Computed values

| Crystal | Symmetry | System | Functional | Result | experimental value |
|---|---|---|---|---|---|
| Al$_2$Ni | I4/mmm, no. 139 | - | DFT-PBEsol | energy of formation -0.39 eV/atom | - |
| carbon | R$\bar{3}$m, no. 166 | -1.2% biaxial strain in the (0001) plane | rev-vdW-DF2 | theoretical band gap 0.00 eV | unstrained C (diamond): band gap = 5.5 eV (indirect, CVD diamond, EELS) |
| TiZrSr$_2$O$_6$ | P4/mmm, no. 123 | at 2 GPa | DFT (LDA) | theoretical band gap 1.87 eV | - |
| Li$_2$HOCl | Pnma, no. 62 | - | DFT-PBE | density 1.459 g/cm³; mean distance to the nearest neighbour 1.644 Å; lattice constant a 9.789 Å; lattice constant b 5.462 Å; lattice constant c 5.647 Å; mean distance from the Cl site to its 5 nearest neighbours 2.420 Å | - |